According to GGA-PBEsol, the (11-20) surface plane of Re3Si (No. 167) has a specific surface energy of 2.66 J/m².
According to r2SCAN+rVV10, La3As4 (No. 2) has a ΔEf of -1.51 eV per atom.